Calculated properties

Crystal & Symmetry & System & Method & Remark & Result \\
\hline
quartz (SiO2) & P3_221, no. 154 & defect pair of interstitial Li and substitutional Zr on the Si site, most favourable atomic arrangement for each defect charge & DFT-HSE06 & not checked against measurements & relaxation volume in charge state 0 49.1 Å³ \\
adsorbed CH2 on RhAl(110) (mixed Al/Rh termination, Al(CH3) precoverage 5.9 nm⁻²) & - & surface cell area 1.01 nm² & RPBE//rev-vdW-DF2 & the same calculation in rev-vdW-DF2 missed its lab check on clean surfaces & energy of formation from CH4(g) and H2(g) 2.57 eV; adsorption energy relative to that on the clean surface (positive = destabilized) 0.85 eV \\